## niobium molybdenum silicide (Nb4MoSi3) [C2/c, No. 15], Nb_Mo^{0} defect, 32-atom supercell
r2SCAN results
mean outward shift of the defect site's first shell of neighbours: 0.029 Å
largest shift of a host atom: 0.042 Å

## Co3PdNi2 intermetallic [P3m1, No. 156], (11-20) face, thickness t = 5.1 Å
HSE06 results
remark: doubtful: the cells may be in different spin or electronic states, so their differences needn't come from the stated change
density of states within about 0.2 eV of the Fermi level: 0.252 states/eV per atom
spin polarisation near the Fermi level: 17.39 %

## CaAu2In2 intermetallic [I4/mmm, No. 139], (100) face, thickness t = 6.5 Å
HSE06 results
work function: 3.72 eV

## Al1 C2 Nb4 Si1 [P-6m2, No. 187], As_Si defect, 1 in every 4 substituted
BEEF-vdW results
remark: doubtful: it includes the strain energy of another functional's geometry
substitution energy: -0.05 eV

## cadmium zinc telluride (CdZn7Te8) [P3m1, No. 156], In_Zn defect (site 5 of 7), 1 in every 21 substituted
PBEsol results
substitution energy: 1.16 eV

## zirconium vanadium tin selenide (ZrV2SnSe8) [C2, No. 5]
r2SCAN results
remark: doubtful: it includes the strain energy of another functional's geometry
formation energy: -0.85 eV/atom

## wurtzite-stannite Cu2ZnSnS4, I_S defect (site 3 of 3), 1 in every 16 substituted
r2SCAN results
substitution energy: 1.40 eV

## wakefieldite (YVO4), Sc_Y defect, 1 in every 6 substituted
r2SCAN results
substitution energy: 1.23 eV